DFT results

uncovered (111) face of In₂O₃ in its bixbyite form, C atom (in C5H7O2; bonded to O and 2 C; one of 2 alike) of reacted acetylacetone (enol) (split into C5H7O2 (on In) and H (on O)), adsorbed at a surface density of 0.56 × 10¹⁴ per cm² by r2SCAN ΔSCF on r2SCAN+rVV10 geometries (remark: not checked against measurements; other products may be lower) => initial-state part of the C 1s shift (relative to C bonded to O and 2 C in gaseous Hacac, C-O 1.25 Å, C-C 1.43 to 1.50 Å) 0.91 eV
bare Ir(111) slab, C atom (bonded to H, 2 C and Ru; C-C 1.42 to 1.44 Å, C-Ru 2.24 Å; one of 5 alike) of intact adsorbed RuCp2, adsorbed at a surface density of 0.98 × 10¹⁴ per cm² by r2SCAN ΔSCF on r2SCAN+rVV10 geometries (remark: not checked against measurements; partly dissociated, with a bond stretched by over 18%; at best metastable, as a reacted form is lower) => initial-state part of the C 1s shift (relative to C bonded to H, 2 C and Ru in gaseous RuCp2, after adding the adsorbate-free surface's work function) 2.19 eV
pristine (1̄11) facet of m-HfO₂, C atom (in C3H5O2; bonded to 2 O and C) of reacted EtCOOH (split into C3H5O2 (on Hf) and H (on O)), adsorbed at a surface density of 0.76 × 10¹⁴ per cm² by r2SCAN ΔSCF on r2SCAN+rVV10 geometries (remark: not checked against measurements; other products may be lower) => initial-state part of the C 1s shift (relative to C bonded to 2 O and C in gaseous EtCOOH) 0.78 eV
bare Cu(111) slab, C atom (bonded to 3 H and Si) of intact adsorbed SiMe(OMe)3, adsorbed at a surface density of 1.14 × 10¹⁴ per cm² by r2SCAN ΔSCF on r2SCAN+rVV10 geometries (remark: not checked against measurements) => initial-state part of the C 1s shift (relative to C bonded to 3 H and Si in gaseous SiMe(OMe)3, after adding the adsorbate-free surface's work function) 1.56 eV